[HSE06 on r²SCAN geometries] am-InGaZnO₄, Zn atom (bonded to 4 O at 1.90 to 2.05 Å), sample 3, generated by quenching, no defect introduced (remark: such values missed their lab check; a learned potential made the glass): ⁶⁷Zn NMR quadrupolar coupling parameter C_Q = 22.2 MHz
[RPBE//rev-vdW-DF2] titanium monosilicide(201) in Pnma, outer planes as cut: Ti/Ti/TiSi/Si at depths of 0.0/0.1/0.7/1.3 Å, axes: 6.5 × 3.6 × 5.0 Å (remark: not checked against measurements): E_surf (at mid-range chemical potentials) = 2.39 J/m^2
[r²SCAN] extra La atom in amorphous SiOₓ with x = 1.5, E_F − E_VBM = E_g/2 (remark: not checked against measurements; the glass is a bond-switching model): charge state with the lowest formation energy = 1 e
[PBEsol Born charges] Ge(111) with 100% of its topmost atoms present as Ge–H (one H each), cell's unreacted Ge-H bonds (8, held in place) around the step Ge-H* + HfCl4 → Ge-HfCl3* + HCl, cell covering 1.2 square nanometres (remark: not checked against measurements; the product may have lower forms; rough, from few k-points): total IR intensity of their stretching modes after the reaction step (electric field normal to the surface) = 101 km/mol
[r²SCAN+rVV10//rev-vdW-DF2] BHCl2 adsorbed on Ir(111) (remark: the same calculation in rev-vdW-DF2 missed its lab check; some starts fell apart, so it may be short-lived): adsorption energy (negative values indicate binding) = -1.61 eV, energy of formation from HCl(g), BH₃(g) and H₂(g) = -3.39 eV
[r²SCAN] V_O with added H near the a-HfO₂/a-In₃GaZn₂O₈ interface, 0.5 angstroms inside the In₃GaZn₂O₈ (amorphous) from interface 1 (remark: one site in one model; a lower structure may be missing; the passivant doesn't stay bonded at the defect; not checked against measurements): binding energy with respect to atomic H (positive = exothermic binding), q = +2 → +2 = 2.56 eV, binding energy E_b referenced to an isolated H atom, positive for a bound state, for the Fermi level at the valence band maximum of amorphous In₃GaZn₂O₈ = 3.81 eV, detachment energy of hydrogen as a free atom when the Fermi level lies at midgap of amorphous In₃GaZn₂O₈ = 3.22 eV
[optB88-vdW//r²SCAN+rVV10] clean Mo(110), MoCl5 adsorbed on a full inhibitor layer of bis(dimethylamino)dimethylsilane (bound by SiMe2(NMe2)2 → SiC6H17N2* + ½ H2; 2.0 per nm²), less one molecule per cell,, cell footprint 1.54 nm² (remark: not checked against measurements; its electronic state is in doubt; the inhibitors move aside, over an unknown barrier): adsorption energy of the intact molecule, negative when bound = -6.38 eV
[HISS] one added water molecule (whole or as two hydroxyls) in amorphous Ga-Zn oxide (Ga:Zn = 1:2), at a site beside a void where it rests at charge 0 as two hydroxyls, with O bonded to Ga at 1.90 Å, Zn at 2.02 Å, Zn at 2.43 Å, and O bonded to Zn at 1.96 Å, Zn at 1.97 Å (remark: a learned potential made the glass; not checked against measurements, and a related check on crystals missed; one site in one model): energy of the hydroxyl pair with respect to the undissociated molecule = -0.53 eV
[r²SCAN+rVV10] bare β-Si3N4(0001), C atom (bonded to H and 2 C, and to N of the surface; C-C 1.55 to 1.57 Å, C-surface N 1.49 Å) of intact adsorbed aniline, coverage 0.67 per nm² (remark: the surface is metastable, as it has a lower form): d(C–H) = 1.09 Å, vertical offset Δz from the highest non-H atom of the pre-adsorption surface = 1.0 Å
[rev-vdW-DF2] Cl in place of one Si atom 0.3 Å below the Si-terminated C49-TiSi2(021) surface, axes a < c < b, Cl relaxes off the site (remark: the real surface would probably be partly covered by its own adatoms): perpendicular height of chlorine measured from the outermost atoms of the clean surface = 1.08 Å, shift of Cl from its lattice site = 1.87 Å, closest chlorine–titanium contact distance = 2.26 Å, Bader charge on Cl = -0.59 e, largest shift in a host atom's position = 0.21 Å
[r²SCAN-D4/SMD//B3LYP-D4 with 12 explicit outer waters] the aqueous equilibrium [Cd(C6H5N3)(H2O)5]²⁺ ⇌ [Cd(C6H4N3)(H2O)5]⁺ + H⁺, ligand, in any protonation state: benzotriazole (remark: the same calculation in ωB97M-V/SMD missed its lab check; the method's mean absolute error on like measurements is 2.6 log units): −log K_a at 25 °C = 5.2
[LC-ωPBE-D3(BJ)/SMD//B3LYP-D4] H₃O⁺-assisted cleavage of the Si–N bond of Si(NH₂)₂(OH)-NHSiH₃ (a Si3N4 model cluster) by H₃PO₄ in water, 3 additional explicit water molecules, 1 M preassociated etchant, associative pathway (remark: this method missed its lab check): relative Gibbs energy of intermediate 3 (adduct, 25 °C, separated reactants = 0) = -84.4 kJ/mol, ΔG of the product complex vs. separated reactants (25 °C) = -145.8 kJ/mol
[r²SCAN] amorphous phase of In-Ga-Zn-O with 1:1:2 cation stoichiometry, In atom (neighbours O at 2.13, 2.17, 2.20, 2.33, 2.39, 2.46 and 2.57 Å; nearest metal Ga at 3.19 Å; 4.17 Å from the defect) at an O vacancy (charge +1; the missing O was bonded to 1 In, 1 Ga and 1 Zn; nearest metals Ga at 1.6 Å, In at 2.0 Å, Zn at 2.4 Å, Zn at 3.2 Å and Zn at 3.3 Å) (remark: not checked against measurements; a learned potential made the glass; this method's Ga and In couplings were 30 to 70% too small in two measured radicals; the isotropic part lacks core polarization; this form is never the stable one in HSE06): A_iso(¹¹⁵In) = 99.0 MHz, smallest-magnitude principal value of the ¹¹⁵In hyperfine tensor = 98.0 MHz, middle eigenvalue of the In-115 hyperfine matrix (ordered by magnitude) = 98.0 MHz, ¹¹⁵In HFCC (largest-magnitude principal component) = 100 MHz
[optB88-vdW//rev-vdW-DF2] CHCHCCHCHC(ads) → CHCCHCHC(ads) + CH(ads) on Ni(111) (remark: the same calculation in rev-vdW-DF2 missed its lab check; the barrier may be too low, as DFT didn't follow the whole path): E_a from the adsorbed reactant = 0.84 eV
[PBEsol + Boltzmann transport with a constant relaxation time] Y3Cu4Si4 in Immm, r2SCAN structure, axes a < b < c (remark: the same calculation in r2SCAN missed its lab check on Hall coefficients for a constant mean free path; so anisotropic that a polycrystal's value can lie far from the mean): weak-field ordinary Hall coefficient at 295 K with the magnetic field along the a axis = 5.88 ×10⁻¹⁰ m³/C, ordinary R_H at 295 K (H ∥ b, low-field limit, negative if electron-like) = -0.496 ×10⁻¹⁰ m³/C, low-field ordinary Hall coeff. (295 K, B ∥ c, n-type negative) = 9.33 ×10⁻¹⁰ m³/C, 295 K ordinary Hall coeff. (low field, avg. over directions, − for electrons, + for holes) = 4.90 ×10⁻¹⁰ m³/C
[scalar-relativistic MP2] an isolated pair of neutral H and Cs atoms, lowest electronic state found, spin-unrestricted (remark: unlike r2SCAN's): excess of α over β electrons at an interatomic distance of 0.2 Å = 0.00
[r²SCAN+rVV10 on rescaled r²SCAN geometries] columbium carbide in Fm-3m, neutral Nb monovacancy, μ_Nb taken from the elemental phase (remark: not checked against measurements; the defect's cell may have distorted, which slightly raises its energy): E_form = 4.71 eV
[HSE06 on r²SCAN geometries] amorphous In-Ga-Zn oxide (In:Ga:Zn = 1:3:2), Zn atom (bonded to 4 O at 1.94 to 2.01 Å), defect-free, quenched sample 4 (remark: such values missed their lab check; a learned potential made the glass): ⁶⁷Zn NMR quadrupolar coupling parameter C_Q = -12.7 MHz
[CCSD(T)//ωB97X-D3(BJ)] gas-phase dissociative electron attachment e⁻ + AlMe2(GeH3) → AlMe2 + GeH3⁻ (remark: not checked against measurements): 0 K thermochemical limit for the reaction = 1.42 eV
[PBE0-D3(BJ)] gas-phase reaction Al(NEtMe)3 + H2S → Al(NEtMe)2(SH) + HNEtMe: size of the imaginary frequency along the reaction coordinate at the transition state = 185 1/cm, r‡(S···H), breaking = 1.427 Å, r‡(Al···N), breaking = 1.845 Å, internuclear distance of the partially formed N-H bond in the activated complex = 1.782 Å, internuclear distance of the partially formed Al-S bond in the activated complex = 2.639 Å
[scalar-relativistic LDA] Te–Os pair (neutral atoms, isolated), lowest electronic state found, relative to the separated-atom limit (remark: not checked against measurements): interaction energy at a separation of 0.4 Å = 8494.5 eV, interaction energy at a separation of 0.45 Å = 5893.0 eV, interaction energy at a separation of 0.5 Å = 4227.8 eV, interaction energy at a separation of 0.6 Å = 2332.7 eV, interaction energy at a separation of 0.7 Å = 1338.3 eV, interaction energy at a separation of 0.8 Å = 790.2 eV
[transition-state theory on r²SCAN+rVV10] a single Ag adatom on bare NiSi(010), in the setting Pnma, whose b is the shortest axis (remark: this method missed its lab check on barriers; the thin slab distorts; the surface is metastable, as it has a lower form): jump rate per path in the next-easiest direction after the easiest at 25 °C = 0.38 s⁻¹, jump rate per path in the next-easiest direction after the easiest at 100 °C = 140 s⁻¹, jump rate per path in the next-easiest direction after the easiest at 250 °C = 120000 s⁻¹, jump rate per path in the next-easiest direction after the easiest at 400 °C = 5.1e+06 s⁻¹
[LAK on r²SCAN geometries] amorphous In-Ga-O with In:Ga = 1:5, O atom (bonded to 2 Ga; to 3 Ga without the defect; 2.45 Å from the defect) at interstitial H (charge -1; as H on metal; nearest metals Ga at 1.6 Å, Ga at 2.0 Å, Ga at 2.4 Å, In at 3.1 Å and Ga at 3.2 Å) (remark: such values missed their lab check; a learned potential made the glass; usually not the lowest form at this charge): electric quadrupole coupling constant C_Q of the O-17 nucleus = -6.01 MHz
[ωB97X-D3(BJ)] product complex of the gas-phase protolysis Rh(CH2CHCHCH2)Cp + N2H4 → Rh(CH2CHCHCH2)(NH2NH) + CpH, singlet spin state: S_rel (298 K, 1 bar, separated reactants as zero) = -180.7 J/(mol K), Hirshfeld charge of the first reactant fragment = 0.01 e
[scalar-relativistic LDA] Cr–Rh pair (neutral atoms, isolated), lowest electronic state found, relative to the separated-atom limit (remark: not checked against measurements): interaction energy at a separation of 0.6 Å = 977.3 eV, interaction energy at a separation of 0.7 Å = 531.7 eV, interaction energy at a separation of 0.8 Å = 298.1 eV, interaction energy at a separation of 0.9 Å = 172.8 eV, interaction energy at a separation of 1 Å = 101.4 eV, interaction energy at a separation of 1.1 Å = 58.76 eV
[GGA-PBEsol] B20 cobalt monosilicide, Ga on the Si site (remark: not checked against measurements): lowest eigenvalue of the elastic dipole tensor (positive for lattice expansion) = 3.5 eV, P_2, elastic dipole tensor eigenvalue with P_1 ≤ P_2 ≤ P_3 (positive for expansion) = 3.5 eV, maximum eigenvalue of the elastic dipole tensor P_ij (positive = expansive) = 5.9 eV
[LC-ωPBE-D3(BJ)/SMD//B3LYP-D4] ethylenediamine-assisted reaction Si(OSiH₃)F₂-OSiH₃ + H2O (aq, Si-O cleavage, SiO₂ cluster model), 1 M etchant, 3 more waters treated explicitly, associative channel, distinct from the lowest-lying path found (remark: this method missed its lab check): activation free energy at 25 °C (largest rise from the reactants or any earlier minimum) = 47.7 kJ/mol
[DLPNO-CCSD(T)/CBS//B3LYP-D4 plus ωB97M-V/SMD solvation] the aqueous cleavage of the Ge-F bond of Ge(OH)3-F by water, 3 further explicit waters, in pure water, associative path (remark: this method missed its lab check; in ωB97M-V/SMD it lies below a neighboring minimum, so is no barrier from that side): free energy of the hydrogen-transfer transition state TS2 with respect to the isolated reactants at 25 °C = 28.6 kJ/mol
[scalar-relativistic r²SCAN] Co–Rh pair (neutral atoms, isolated), lowest electronic state found, relative to the separated-atom limit (remark: not checked against measurements): interaction energy at a separation of 0.7 Å = 547.5 eV, interaction energy at a separation of 0.8 Å = 310.1 eV
[HSE] 4H-SiC in P63mc, B on C's site next to O on C's site, 4H polytype, charge 0, spin 1/2, on the hexagonal site of C and the quasi-cubic site of C, about Cs symmetry, nucleus: Si with 4 C at 1.86 to 1.89 Å, 2.9 Å from the atom with the most spin, mean of 2 alike: Voronoi atomic spin population ρ = 0.026 electrons, net s-electron spin within the atom's projector augmented-wave sphere = 0.004 electrons, N_p↑ − N_p↓ in the atom's PAW sphere = 0.004 electrons, d-projected spin magnetization within the atom's PAW sphere = 0.006 electrons
[r²SCAN + a Boltzmann size-effect model] beta-tungsten monoboride, single-crystalline, (001) top surface, in-plane current with I ⟂ [100], specularity parameter p = 0 at all surfaces (remark: not checked against measurements; its bulk resistivity comes from a calculation that missed its lab check): thin-film resistivity at 295 K and 5 nm thickness = 22.7 μΩ cm, thin-film resistivity at 295 K and 10 nm thickness = 17.3 μΩ cm, thin-film resistivity at 295 K and 20 nm thickness = 14.6 μΩ cm
[GGA-PBEsol] amorphous SiO2 with 4.1 OH per nm², band of the bend of CH bonded to two C (mixed with the C-C stretch of CH bonded to two C; the 2nd highest in wavenumber of 6 such; one mode per cell) at the reacting site after the step O-H* + SiPh(OMe)3 → O-SiPh(OMe)2* + MeOH, 1.5 nm² cell (remark: not checked against measurements; one small patch, and a learned potential made the glass; the product may have lower forms; rough, from few k-points): IR intensity per cell summed over both in-plane directions = 19 km/mol